Calculated properties

formula	symmetry	system	functional	remark	result
N1 Ta1	P-6m2	Ag impurity, element-rich limits at μ_i = μ_i(pure element) or where a vacancy formation energy reaches zero, other compounds neglected	optB86b-vdW on r2SCAN geometries	the same calculation in r2SCAN missed its lab check; may not be converged with the cell's size; this route is in doubt	activation energy for N-vacancy-mediated diffusion at equilibrium under Ta-rich conditions, referenced to the most stable site 9.52 eV; equilibrium activation energy Q for diffusion via N vacancies in the N-rich limit, measured from its lowest-energy site 17.53 eV
NbN	P-6m2	dissolved Ru, rich limits set by the pure elements or spontaneous vacancies, ignoring other compounds	r2SCAN	this method missed its lab check; may not be converged with the cell's size; this route is in doubt	activation energy for N-vacancy-mediated diffusion at equilibrium under Nb-rich conditions, referenced to the most stable site 7.17 eV; equilibrium activation energy Q for diffusion via N vacancies in the N-rich limit, measured from its lowest-energy site 15.14 eV